First-principles data

rev-vdW-DF2 predicts that HCOOH* → HCO* + OH* on Mo(111) (remark: not checked against measurements) has an energy change of the surface reaction, each species adsorbed on its own of -0.77 eV.
r2SCAN with a full core hole gives the mean spectrum of 8 random O atoms in amorphous In-Ga-O with In:Ga = 3:1 (defect-free, melt-quenched sample 3, broadened by 1 eV, energy scale aligned to the experimental peak of ZnO) (remark: not checked against measurements; a learned potential made the glass) an O K-edge XANES peak height (absolute cross section, peak 1 of 2) of 1.03 Mb and an O K-edge XAS peak cross-section (peak 2 of 2) of 0.67 Mb.
PBEsol on rescaled r2SCAN geometries gives TaP [I41md] (remark: not checked against measurements) an area-normalised bulk conductance in the ballistic limit ([110] direction, 300 K) of 0.0543 ×10¹⁵ S/m².
rev-vdW-DF2 gives SiF3N(CH3)2 on the Si-terminated IrSi(011) surface (axes b < a < c) (remark: this method missed its lab check) a chemisorption or physisorption energy (negative if bound) of -0.98 eV and a ΔEf (references: CH4(g), NH3(g), SiH4(g), HF(g), H2(g)) of -3.55 eV.
r2SCAN+rVV10+SOC gives an adatom of O on free-standing monolayer SnSe (puckered) (remark: the same atoms are lower as another defect; an unsure charge correction; such values missed their lab check) a (0/2−) CTL above the VBM of 0.79 eV, a (0/2−) CTL below the CBM of 0.51 eV and a defect level ε(0/-2) with respect to the vacuum level of -3.86 eV.
r2SCAN+rVV10 gives the reaction Si-Si + H2O → Si-OH + H-Si of one molecule with one Si-Si bond in hydrogenated amorphous silicon carbide (SiC:H) with 42% H (modelled as Si40C44H60) (at one 2.39 Å bond picked for a low transition state, with the attacked Si bonded to 2 C and 2 Si, and the leaving Si to 1 H, 2 C and 1 Si at angles of 98°, 116° and 116° to the bond, at the transition state) (remark: the glass is a bond-switching model) an imag. freq. (rest of host fixed) of 347 cm-1, a Si(attacked)–Si(leaving) distance of 2.96 Å, a Si–O_mol distance at the attacked Si of 1.89 Å, a distance between the attacking molecule's oxygen and the transferring hydrogen of 1.06 Å and a Si···H distance (leaving atom to transferred atom) of 2.06 Å.
LDA predicts that h-BN-like bulk Al0.67Sc0.33N (layers kept flat) with 4.17% cation-site Be and 4.17% anion-site O substitution (relaxed lattice parameters and positions (zero stress), one Al30Sc16Be2N46O2 SQS, no configurational averaging) (remark: not checked against measurements) has an energy relative to the wurtzite phase of 44.9 meV per formula unit.
r2SCAN predicts that an O atom (neighbours Ga at 1.91 Å (which has 4 O), Ga at 1.98 Å (5 O), In at 2.27 Å (6 O), In at 2.40 Å (3 O); 2.51 Å from the defect) at an O vacancy holding one H (charge -1; as H on metal; the missing O was bonded to 2 In and 1 Ga; nearest metals In at 1.4 Å, In at 1.9 Å, Ga at 2.2 Å, In at 3.4 Å and In at 3.4 Å) in amorphous In-Ga-O with In:Ga = 2:1 (remark: such values missed their lab check; a learned potential made the glass; metals trap two of the electrons, and in HSE06 such forms are almost never as stable as charge +1) has a C_Q(¹⁷O) of -4.43 MHz and an electric-field-gradient (EFG) asymmetry η of 0.59.
r2SCAN+rVV10//rev-vdW-DF2 gives the reaction 2 Ni(Me-amd)2(g) + SiH3Cl(g) → Ni2Si(s) + 3 HMe-amd(g) + CH3NCCH2(g) + HCN(g) + H2(g) + HCl(g) (HMe-amd: N,N'-dimethylacetamidine, Me-amd: N,N'-dimethylacetamidinate) (remark: this method missed its lab check, putting depositions too far uphill) a reaction energy (electronic) of 0.33 eV, a Gibbs free energy change at 200 °C for gaseous reactants and products each at 1 bar of -2.66 eV, a Gibbs free energy change at 300 °C for gaseous reactants and products each at 1 bar of -3.24 eV and a Gibbs free energy change at 400 °C for gaseous reactants and products each at 1 bar of -3.82 eV.
r2SCAN predicts that a vacancy on the N sublattice (V_N) in Si2N2O [Cmc21] (ground-state structure at each charge state q) (remark: not checked against measurements) has a relaxation volume at charge -1, Fermi level at the top of the valence band of 0.2 Å3, a relaxation volume in charge state -1 with the Fermi level at the conduction band minimum of -10.5 Å3, a rate of change of the formation energy with equibiaxial tensile strain in (001), charge -1, Fermi level at the top of the valence band of -141 meV/% and a strain derivative of the defect formation energy under uniaxial tension along [100], charge state -1, Fermi level at the VBM of -34 meV/%.
optB88-vdW//r2SCAN+rVV10 predicts that SiH3(NSi2H6) adsorbed on bare Cu(111) slab (0.88 nm² of surface per supercell) (remark: not checked against measurements) has a molecular adsorption energy, E(surface + molecule) − E(surface) − E(molecule) of -0.30 eV.
scalar-relativistic CCSD(T) predicts that a single gas-phase pair of neutral Fe and La atoms (lowest-energy state found, with respect to the isolated atoms) (remark: not checked against measurements; less sure, as one determinant describes the pair poorly) has an interaction energy ΔE_int at 1.5 Å of 7.857 eV, an interaction energy ΔE_int at 1.6 Å of 3.321 eV, an interaction energy ΔE_int at 1.8 Å of -0.011 eV and an interaction energy ΔE_int at 2 Å of -1.492 eV.